{"formula": "Ta₈Ru", "sg": "I4/mmm", "xc": "MACE-MPA-0 (machine-learned potential)", "lowest zone-centre optic mode frequency (negative when imaginary) [cm^-1]": 85.76}
{"formula": "ordered MgRh₂Sn₀.₅Ge₀.₅", "sg": "P4/mmm", "case": "neutral carbon in an interstitial position (Cᵢ), 32-atom simulation cell", "xc": "r²SCAN", "largest atomic shift in the host crystal [Å]": 0.551}
{"formula": "MgZrPtPd", "sg": "F4̄3m", "xc": "EAM (force field)", "longitudinal acoustic velocity (polycrystalline average) [km s⁻¹]": 4.754, "transverse elastic wave velocity in the polycrystal [km s⁻¹]": 1.978, "ΘD (elastic) [K]": 253.1}
{"formula": "PtAu₂", "sg": "I4/mmm", "case": "neutral platinum antisite on the gold site (PtAu), Pt-rich limit, 27-atom supercell", "xc": "r2SCAN-L", "remark": "doubtful: it includes the strain energy of another functional's geometry", "defect formation enthalpy ΔHf [eV]": 0.02}
{"formula": "CrPd₅Te", "sg": "P4/mmm", "case": "neutral vacancy on the tellurium sublattice (VTe), 28-atom simulation cell", "xc": "HSEsol", "remark": "not the ground state", "total magnetic moment per cell [μB]": 15.26, "max. atomic spin moment ms [μB]": 3.629}
{"formula": "Ti₅MnIr₆", "sg": "Immm", "xc": "HSE", "near-Fermi-level density of states (DOS, window half-width ≈ 0.4 eV) [states/eV per atom]": 0.330, "spin polarisation near the Fermi level [%]": 5.43, "max. atomic spin moment ms [μB]": 4.099}
{"formula": "CoPtSe₄", "case": "gallium-for-cobalt substitution (GaCo) in a sheet, 1 of 6 replaced", "xc": "GGA-PBEsol", "near-Fermi-level density of states (DOS, window half-width ≈ 0.4 eV) [states/eV per atom]": 0.775}
{"formula": "Ba2InO3Br", "sg": "P4/nmm", "case": "(100) surface, 8.5 Å film", "xc": "r²SCAN", "conduction band minimum below the vacuum level [eV]": 3.13}
{"formula": "HfTi₄C₂N₃", "sg": "C2/m", "xc": "GGA-PBEsol", "formation energy [eV per atom]": -1.54}
{"formula": "Ba₃Pd₇In₂", "sg": "C2/m", "case": "(100) facet, thickness t = 14.0 Å", "xc": "HSE", "workfunction [eV]": 3.22}
{"formula": "CaPtAuAl₂", "sg": "Fmm2", "xc": "HSE", "near-Fermi-level density of states (DOS, window half-width ≈ 0.4 eV) [states/eV per atom]": 0.409, "VRH shear modulus G [GPa]": 22.78, "VRH Young's modulus [GPa]": 63.00, "Voigt-Reuss-Hill Poisson ratio ν_VRH": 0.383, "longitudinal acoustic velocity (polycrystalline average) [km s⁻¹]": 3.829, "transverse elastic wave velocity in the polycrystal [km s⁻¹]": 1.667}
{"formula": "Hf₂Rh₂Au", "sg": "P4/mbm", "xc": "HLE17", "remark": "doubtful", "near-Fermi-level density of states (DOS, window half-width ≈ 0.2 eV) [states/eV per atom]": 0.835}